crystal, space group, system, functional, result
Mn4NiC2As, "P-6m2, hexagonal", -, DFT (PBEsol), second-order elastic constant C13 146.0 GPa; second-order elastic constant C33 301.9 GPa; second-order elastic constant C44 85.18 GPa; maximum local spin moment 2.060 μB; VRH Poisson's ratio 0.299; polycrystalline longitudinal elastic wave velocity vl 6.173 km/s
KTl2TaSe4, "I-42m, tetragonal", keeping the RbTl2TaSe4 lattice, DFT (PBEsol), second-order elastic constant C13 6.93 GPa; second-order elastic constant C33 22.87 GPa; second-order elastic constant C44 2.28 GPa; VRH Poisson's ratio 0.381; polycrystalline longitudinal elastic wave velocity vl 1.935 km/s; polycrystalline transverse sound velocity 0.850 km/s
SrLiAs, P63/mmc, -, vdW-DF-C09, second-order elastic constant C13 23.65 GPa; second-order elastic constant C33 66.25 GPa; second-order elastic constant C44 39.93 GPa; VRH Poisson's ratio 0.168; polycrystalline longitudinal elastic wave velocity vl 4.845 km/s; polycrystalline transverse sound velocity 3.061 km/s
ScSe, "P63/mmc, hexagonal", -, DFT (PBEsol), second-order elastic constant C13 80.19 GPa; second-order elastic constant C33 153.5 GPa; second-order elastic constant C44 81.93 GPa; VRH Poisson's ratio 0.263; polycrystalline longitudinal elastic wave velocity vl 5.546 km/s; polycrystalline transverse sound velocity 3.145 km/s